Ti-Cu-Al compound TiCuAl (P-6m2) by HSEsol -> calculated band gap 0.00 eV